Simulation summary

According to PBEsol+D3(BJ), the (100) surface of ordered GaP0.4Sb0.6 [Imm2] (6.2 Å slab) (remark: doubtful: it includes the strain energy of another functional's geometry) has a surface energy of 0.94 J/m2.